Calculated properties

Formula & Symmetry & Case & Method & Remark & Result \\
\hline
MnGa$_{12}$ & Im$\bar{3}$ & - & AM05 & - & mean density of states in a window of roughly ±0.4 eV centred on E$_{F}$ 0.352 states/eV per atom; degree of spin polarisation around E$_{F}$ 0.71 %; largest atomic spin magnetic moment 0.488 Bohr magnetons \\
La$_{2}$NiPdMn$_{2}$Ge$_{4}$ & C222 & - & DFT (r2SCAN) & - & mean density of states in a window of roughly ±0.4 eV centred on E$_{F}$ 0.394 states/eV per atom; degree of spin polarisation around E$_{F}$ 7.92 %; G$_{H}$ 52.77 GPa; Hill Young's modulus E$_{H}$ 134.6 GPa; ω$_{max}$(Γ) of the simulation cell 244.1 1/cm; largest atomic spin magnetic moment 3.879 Bohr magnetons \\
NiPt$_{5}$Cu$_{4}$Ga$_{2}$ & C2/m & at 8 GPa & DFT (r2SCAN) & - & mean density of states in a window of roughly ±0.4 eV centred on E$_{F}$ 0.388 states/eV per atom \\
BaZn$_{2}$AlSn & Fmm2 & - & r2SCAN+D3(BJ) & - & mean density of states in a window of roughly ±0.4 eV centred on E$_{F}$ 0.324 states/eV per atom \\
La2AlZn & Cmmm & - & DFT (r2SCAN) & - & mean density of states in a window of roughly ±0.4 eV centred on E$_{F}$ 0.767 states/eV per atom; ω$_{max}$(Γ) of the simulation cell 223.8 1/cm \\
LaHf$_{2}$Cd$_{3}$In$_{6}$ & C2/m & constrained to the LaHf$_{2}$Zn$_{3}$In$_{6}$ lattice & SOGGA & - & mean density of states in a window of roughly ±0.4 eV centred on E$_{F}$ 0.331 states/eV per atom \\
MgZrZn & P4/nmm & - & hybrid DFT (HSE06) & - & mean density of states in a window of roughly ±0.4 eV centred on E$_{F}$ 0.465 states/eV per atom \\
HfTaSe$_{4}$ & C2/m & - & DFT (r2SCAN) & - & mean density of states in a window of roughly ±0.4 eV centred on E$_{F}$ 0.338 states/eV per atom \\
TaAg$_{2}$ & Cmcm & - & DFT-LDA & - & mean density of states in a window of roughly ±0.4 eV centred on E$_{F}$ 0.664 states/eV per atom \\
TiHf$_{2}$Ge$_{6}$ & C222 & - & hybrid DFT (HSE06) & - & mean density of states in a window of roughly ±0.4 eV centred on E$_{F}$ 0.326 states/eV per atom \\
Ti3C2Al & P63/mmc & - & LDA+SOC & - & mean density of states in a window of roughly ±0.4 eV centred on E$_{F}$ 0.334 states/eV per atom \\
Sc$_{6}$CuAuIn$_{4}$ & I4/mmm & - & HSE12s & - & mean density of states in a window of roughly ±0.4 eV centred on E$_{F}$ 0.506 states/eV per atom \\
Cd$_{3}$Mn$_{3}$S$_{2}$Se$_{4}$ & P$\bar{3}$m1 & - & DFT (PBEsol) & not the ground state & mean density of states in a window of roughly ±0.4 eV centred on E$_{F}$ 0.359 states/eV per atom; degree of spin polarisation around E$_{F}$ -7.14 %; G$_{H}$ 33.85 GPa; Hill Young's modulus E$_{H}$ 85.66 GPa; elastic stiffness coefficient c$_{11}$ 105.1 GPa; elastic stiffness coefficient c$_{12}$ 36.63 GPa \\
Sn$_{3}$Sb$_{2}$Se$_{6}$ & P$\bar{3}$1m & - & hybrid DFT (HSE06) & - & mean density of states in a window of roughly ±0.4 eV centred on E$_{F}$ 0.098 states/eV per atom \\
SrCuCrAs2 & F222 & - & DFT (r2SCAN) & - & mean density of states in a window of roughly ±0.4 eV centred on E$_{F}$ 0.379 states/eV per atom; degree of spin polarisation around E$_{F}$ 90.56 %; ω$_{max}$(Γ) of the simulation cell 259.5 1/cm; largest atomic spin magnetic moment 3.191 Bohr magnetons \\
CrO$_{2}$ & Pa$\bar{3}$ & - & r2SCAN+rVV10 & - & mean density of states in a window of roughly ±0.4 eV centred on E$_{F}$ 0.222 states/eV per atom; degree of spin polarisation around E$_{F}$ 100 %; largest atomic spin magnetic moment 2.157 Bohr magnetons \\